Simulation summary

1. C12H16CdN2S8 (space group C2/m), (010) plane strained biaxially by +1.6%: r2SCAN+rVV10 electron effective mass 1.89 electron masses
2. rhombohedral LaGaO3 (space group R-3c), +3.6% shear strain between [0001] and [1-100]: PBEsol electron effective mass 0.47 electron masses
3. Sc2Se2Te (space group Immm), (001) plane strained biaxially by -0.5%: PBEsol electron effective mass 0.41 electron masses
4. In3Al3P2As4 (space group P3m1), under biaxial strain of +1.5% in the (0001) plane, other dimensions fixed: PBEsol electron effective mass 0.05 electron masses
5. sodium thorium antimonide (Na2ThSb2) (space group P-3m1), shear strain of +0.75% between the [1-100] and [11-20] directions: r²SCAN (remark: doubtful) electron effective mass 0.64 electron masses
6. CH6BF4N3 (space group R3m): r2SCAN+D3(BJ) electron effective mass 2.31 electron masses
7. C4HAs5 (space group P2_1/c): optPBE-vdW electron effective mass 1.10 electron masses
8. Ca2MnO3 (space group Immm): LDA electron effective mass 1.57 electron masses
9. YSbSe3 (space group Cc): PBEsol (remark: doubtful: the gap is so narrow that the bands may be inverted) electron effective mass 0.35 electron masses
10. Li3PSe4 (space group Pmn21): HISS (remark: doubtful) electron effective mass 0.62 electron masses
11. strontium silver telluride (SrAg2Te2) (space group C2/c): r²SCAN electron effective mass 0.23 electron masses
12. sodium barium cadmium antimonide (NaBaCdSb) (space group F-43m): mBJ electron effective mass 0.22 electron masses
13. rhombohedral BiAlO3 (space group R3c), +2% biaxial strain in the (10-10) plane, other dimensions held: HSE06 electron effective mass 0.36 electron masses
14. B-Ta2O5, under biaxial strain of +2% in the (100) plane, other dimensions fixed: BEEF-vdW electron effective mass 1.29 electron masses
15. scandium indium nitride (Sc5InN6) (space group P2/m): r²SCAN electron effective mass 0.32 electron masses
16. Sb4Ta2O11 (space group P-1), +1.5% biaxial strain in the (001) plane: AK13 (remark: doubtful) electron effective mass 1.41 electron masses
17. B4N3P (space group Amm2): r²SCAN electron effective mass 0.34 electron masses
18. cinnabar-type HgSe (space group P3_221): rev-vdW-DF2 electron effective mass 1.21 electron masses; vs expt.: HgSe (zinc blende, F-43m): electron mass 0.03 m_e
19. rhodium bismuth selenide (RhBiSe) (space group P2_13), at p = 3 GPa: mBJ (remark: doubtful) electron effective mass 1.71 electron masses
20. NaBaTiBiO6 (space group F-43m): PBEsol electron effective mass 0.35 electron masses
21. lutetium indium oxide (LuInO3) (space group R3c): HSE06 electron effective mass 0.33 electron masses
22. francium sodium lithium sulfide (Fr2NaLiS2) (space group P-4m2): MVS (remark: doubtful) electron effective mass 0.65 electron masses
23. KAsSe3 (space group Immm): mBEEF electron effective mass 0.50 electron masses
24. Ga2S3 (space group Cm), +1.6% uniaxial strain along [001], other dimensions held: r²SCAN electron effective mass 0.35 electron masses